With transition-state theory on optB88-vdW//r2SCAN+rVV10, we obtain for the reaction Mo(CO)6 → Mo(CO)5* + CO* at a full inhibitor layer of aniline (bound by aniline → C6H6N* + ½ H2; 2.7 per nm²), less one molecule per cell, on bare W(110) slab (1.48 nm² supercell, gas pressure 10 Pa) (remark: not checked against measurements; an upper limit; with estimated vibrations) a log10 of the reactive sticking coefficient at 250 °C of 0.0.
Calculations on the reaction TiI4 → TiI3* + I* at a full inhibitor layer of butanethiol (bound by BuSH → C4H9S* + ½ H2; 5.7 per nm²) on bare Ru(0001) slab (in-plane cell area 1.57 nm²) with r2SCAN+rVV10 (remark: not checked against measurements; its electronic state is in doubt; the inhibitors move aside, over an unknown barrier; the top may be a constrained point on the way into the layer) yield an ETS − E(separated reactants) of 2.91 eV.
Calculations on the reaction C4H11O3Si* + H2 → Si(nBu)(OH)3 + H* at a full inhibitor layer of butyltrihydroxysilane (bound by Si(nBu)(OH)3 → SiC4H11O3* + ½ H2; 5.4 per nm²) on bare Cu(111) slab (in-plane cell area 1.48 nm²) with r2SCAN+rVV10 (remark: this method missed its lab check on layers' densities and losses; other bonds change too; the reference surface relaxed to a lower form) yield an overall reaction energy, separated reactants to separated products of 1.93 eV and an energy required to desorb the gaseous product of 1.50 eV.
With transition-state theory on optB88-vdW//r2SCAN+rVV10, we obtain for the reaction Ru(C6H6)(chd·H)* + H2 → Ru(chd·H)(H2)* + C6H6 on amorphous MoO3 with 4.1 OH per nm² (a model of molybdenum's native oxide), carrying the product of O-H* + Ru(C6H6)(chd) → O-Ru(C6H6)(chd·H)* (1.46 nm² supercell, gas pressure 10 Pa) (remark: not checked against measurements; a lower path may exist; from a constrained structure, not a true saddle; its electronic state is in doubt; one patch of a glass that a learned potential made; the precursor's own reaction is doubtful; with estimated vibrations) a log10(net TOF / s⁻¹) at 150 °C, without competing reactions of -12.8, a log10(net TOF / s⁻¹) at 250 °C, without competing reactions of -9.8, a log10(net TOF / s⁻¹) at 350 °C, without competing reactions of -7.8 and a log10(net TOF / s⁻¹) at 450 °C, without competing reactions of -6.3.